{"compound": "amorphous InGaZnO4 of low density (4.75 g/cm³)", "system": "O atom (bonded to 4 In; 2.49 Å from the defect) at an O vacancy holding two H (charge 0; as two H on metals; the missing O was bonded to 2 In and 1 Ga; nearest metals Ga at 1.9 Å, In at 2.3 Å, In at 2.3 Å, In at 3.5 Å and Zn at 4.0 Å)", "method": "LAK on r²SCAN geometries", "remark": "such values missed their lab check; a learned potential made the glass; the sign means little, as η is near 1", "¹⁷O quadrupole coupling C_Q (eQV_zz/h) [MHz]": -1.56}